Cd (space group P63/mmc), slip by 1/3[1-100] on (0001)
functional: RPBE on r2SCAN geometries
remark: not checked against measurements
unstable stacking fault energy (relaxed only along the normal): 25.3 mJ/m²
fault energy after the whole slip (relaxed only along the normal): 22.2 mJ/m²

Ti (space group P63/mmc), 1/3[-12-10](10-11) slip
functional: r2SCAN meta-GGA
remark: not checked against measurements; this method probably overstates the magnetism
unstable stacking fault energy (relaxed only along the normal): 872 mJ/m²
fraction of the slip at the energy's maximum (relaxed only along the normal): 0.5
greatest restoring stress (relaxed only along the normal): 10.36 GPa

GaP (space group F-43m), 1/2[1-10](111) slip, shuffle set, εxx = εyy = +2% with x and y in the slip plane
functional: r2SCAN meta-GGA
remark: not checked against measurements
unstable stacking fault energy (relaxed only along the normal): 1619 mJ/m²
fraction of the slip at the energy's maximum (relaxed only along the normal): 0.5
greatest restoring stress (relaxed only along the normal): 13.77 GPa

Pb (space group Fm-3m), 1/2[1-10](111) slip
functional: LDA on r2SCAN geometries
remark: not checked against measurements
unstable stacking fault energy (relaxed only along the normal): 138 mJ/m²

TiAl (space group P4/mmm), 1/2[1-10](111) slip, εzz = −3% (z ∥ plane normal), enthalpy at the corresponding fixed σzz
functional: r2SCAN meta-GGA
remark: not checked against measurements; a lower, probably false magnetic state was set aside
unstable stacking fault energy (also relaxed sideways): 612 mJ/m²
fraction of the slip at the energy's maximum (also relaxed sideways): 0.3

NiSi2 (space group Fm-3m), slip by 1/2[1-10] on (111), between atomic planes 1.58 Å apart, under 2% tensile biaxial strain in the plane
functional: RPBE on r2SCAN geometries
remark: not checked against measurements
unstable stacking fault energy (relaxed only along the normal): 978 mJ/m²

CdS (space group P63mc), 1/3[1-100](0001) slip, slip between the narrowly spaced planes (glide set), biaxial in-plane strain of +2%
functional: HSE06 on r2SCAN geometries
remark: not checked against measurements
unstable stacking fault energy (relaxed only along the normal): 555 mJ/m²
fault energy after the whole slip (relaxed only along the normal): 21.1 mJ/m²

AlAs (space group F-43m), slip by 1/2[1-10] on (111), in the shuffle set, with 2×10²⁰ free electrons per cm³
functional: HSE06 on r2SCAN geometries
remark: not checked against measurements
unstable stacking fault energy (also relaxed sideways): 1082 mJ/m²

WC (space group P-6m2), slip by 1/3[11-20] on (0001)
functional: LDA on r2SCAN geometries
remark: not checked against measurements
unstable stacking fault energy (also relaxed sideways): 2903 mJ/m²

MoP (space group P-6m2), 1/3[11-20](0001) slip
functional: LDA on r2SCAN geometries
remark: not checked against measurements
unstable stacking fault energy (relaxed only along the normal): 2699 mJ/m²

AlSb (space group F-43m), slip by 1/2[1-10] on (111), in the shuffle set, under 3% tensile strain along the plane's normal, counting the work against that constant stress
functional: HSE06 on r2SCAN geometries
remark: not checked against measurements
unstable stacking fault energy (also relaxed sideways): 974 mJ/m²

CoAl (space group Pm-3m), 1/2[1-11](110) slip
functional: PBEsol on r2SCAN geometries
remark: not checked against measurements
unstable stacking fault energy (also relaxed sideways): 1276 mJ/m²